DFT results

| crystal | space group | case | theory | result |
|---|---|---|---|---|
| LaRhIn | P-62m | (10-10) surface, 6.5 Å film | HSE06 | work function 2.79 eV |
| BiCa₂K₂Sb | P4mm, No. 99 | germanium incorporated on the bismuth sublattice, 1 in 4 | HSE06 | calculated widest gap near the Fermi level 0.589 eV; calculated gap between filled and empty levels 0.577 eV; net spin moment of the cell 1 μB; largest spin moment on one atom 0.394 μB |